First-principles data

formula & case & functional & remark & result \\
\hline
amorphous Al₂O₃ surface bearing 7.2 OH groups per nm² & reaction [C2H5O]* + Mo(CO)6 → [C2H5O]Mo(CO)5* + CO at a full inhibitor layer of ethanol (bound by EtOH + OH* → C2H5O* + H2O; 5.4 per nm²), less one molecule per cell,, 10 Pa gas pressure, 1.11 nm² cell & transition-state theory on r2SCAN+rVV10 & not checked against measurements; one patch of a glass that a learned potential made; the slab has a lower form; with estimated vibrations & Arrhenius activation energy of the reaction from the adsorbed state (250 °C) 1.83 eV; log10 of the prefactor of the reaction from the adsorbed state in s⁻¹ (250 °C) 13.1; log10 of the rate constant of the reaction from the adsorbed state in s⁻¹ (250 °C) -4.5; log10 of the reverse rate constant in s⁻¹ (250 °C) 7.3; log10 of the reaction probability per collision (250 °C) -15.6 \\
amorphous SiO₂ surface bearing 4.1 OH groups per nm² & reaction [C5H9O2]* + MoCl5 → Cl* + [C5H9O2]MoCl4 at a full inhibitor layer of pivalic acid (bound by tBuCOOH + OH* → C5H9O2* + H2O; 2.8 per nm²), 10 Pa gas pressure, 1.45 nm² cell & transition-state theory on rev-vdW-DF2//r2SCAN+rVV10 & not checked against measurements; an unconfirmed saddle; one patch of a glass that a learned potential made; the slab has a lower form; with estimated vibrations & Arrhenius activation energy of the reaction from the adsorbed state (400 °C) 0.99 eV; log10 of the rate constant of the reaction from the adsorbed state in s⁻¹ (400 °C) 5.8; log10 of the reverse rate constant in s⁻¹ (400 °C) 5.9; log10 of the reaction probability per collision (400 °C) -6.5 \\
amorphous HfO₂ surface bearing 6.7 OH groups per nm² & reaction O-H* + SiMe3(NHSiMe3) → O-SiMe3* + SiMe3(NH2) (SiMe3(NHSiMe3) = hexamethyldisilazane), 10 Pa gas pressure, 1.19 nm² cell & transition-state theory on rev-vdW-DF2//r2SCAN+rVV10 & this method missed its lab check on sticking probabilities; a lower path may exist; one patch of a glass that a learned potential made & Arrhenius activation energy of the reaction from the adsorbed state (250 °C) 0.98 eV; log10 of the rate constant of the reaction from the adsorbed state in s⁻¹ (250 °C) 2.1; log10 of the reverse rate constant in s⁻¹ (250 °C) -0.8; log10 of the reaction probability per collision (250 °C) -8.9 \\
clean Ru(0001) & reaction Ru(EtCp)2 → C14H17Ru* + H* (by C-H scission; Ru(EtCp)2 = bis(ethylcyclopentadienyl)ruthenium) at a full inhibitor layer of bis(dimethylamino)dimethylsilane (bound by SiMe2(NMe2)2 → SiC6H17N2* + ½ H2; 1.9 per nm²), 10 Pa gas pressure, 1.57 nm² cell & transition-state theory on optB88-vdW//r2SCAN+rVV10 & not checked against measurements; an unconfirmed saddle; the inhibitors move aside, over an unknown barrier; with estimated vibrations & Arrhenius activation energy of the reaction from the adsorbed state (250 °C) 0.69 eV; log10 of the rate constant of the reaction from the adsorbed state in s⁻¹ (250 °C) 6.2; log10 of the reverse rate constant in s⁻¹ (250 °C) 8.4; log10 of the reaction probability per collision (250 °C) -4.4 \\
clean Cu(111) & reaction C11H19O2* + H2O → Hthd + OH* at a full inhibitor layer of 2,2,6,6-tetramethyl-3,5-heptanedione (enol) (bound by Hthd → C11H19O2* + ½ H2; 1.3 per nm²), 10 Pa gas pressure, 1.48 nm² cell & transition-state theory on r2SCAN+rVV10 & this method missed its lab check on layers' densities and losses; includes a rearrangement of the surface & Arrhenius activation energy of the reaction from the adsorbed state (250 °C) 0.32 eV; log10 of the prefactor of the reaction from the adsorbed state in s⁻¹ (250 °C) 12.3; log10 of the rate constant of the reaction from the adsorbed state in s⁻¹ (250 °C) 9.2 \\
a-Si₃N₄ with 4.3 NH₂/nm² and 4.3 NH/nm² & reaction NH2* + FC6H4NH2 → C6H5FN* + NH3, 10 Pa gas pressure, 1.16 nm² cell & transition-state theory on rev-vdW-DF2//r2SCAN+rVV10 & this method missed its lab check on sticking probabilities; its edge-sharing tetrahedra may be unusually reactive; one patch of a glass that a learned potential made; the adsorbed and transition states count from slightly different forms of the surface; the slab has a lower form; with estimated vibrations & Arrhenius activation energy of the reaction from the adsorbed state (250 °C) 1.65 eV; log10 of the rate constant of the reaction from the adsorbed state in s⁻¹ (250 °C) -4.0 \\
amorphous TiO₂ surface bearing 4.1 OH groups per nm² & reaction O-H* + HfCl4 → O-HfCl3* + HCl at a full inhibitor layer of trimethoxy(propyl)silane (bound by Si(nPr)(OMe)3 + H* → SiC5H13O2* + CH4O; 2.0 per nm²), 10 Pa gas pressure, 1.46 nm² cell & transition-state theory on r2SCAN+rVV10 & not checked against measurements; from a constrained structure, not a true saddle; one patch of a glass that a learned potential made; the rate leaves out the wait in a deeper state, so may be far too fast; the top may be a constrained point on the way into the layer; with estimated vibrations & Arrhenius activation energy of the reaction from the adsorbed state (250 °C) 1.00 eV; log10 of the prefactor of the reaction from the adsorbed state in s⁻¹ (250 °C) 13.5; log10 of the rate constant of the reaction from the adsorbed state in s⁻¹ (250 °C) 3.8; log10 of the reaction probability per collision (250 °C) -1.0 \\
clean W(110) & reaction Hf(OiPr)4 → Hf(OiPr)3* + OiPr* (Hf(OiPr)4 = tetraisopropoxohafnium) at a full inhibitor layer of butanethiol (bound by BuSH → C4H9* + S* + ½ H2; 2.7 per nm²), 10 Pa gas pressure, 1.48 nm² cell & transition-state theory on optB88-vdW//r2SCAN+rVV10 & not checked against measurements; an unconfirmed saddle; its electronic state is in doubt; the inhibitors move aside, over an unknown barrier; with estimated vibrations & Arrhenius activation energy of the reaction from the adsorbed state (250 °C) 0.87 eV; log10 of the rate constant of the reaction from the adsorbed state in s⁻¹ (250 °C) 1.9; log10 of the forward rate per site in s⁻¹, ignoring the reverse reaction (250 °C) -2.1 \\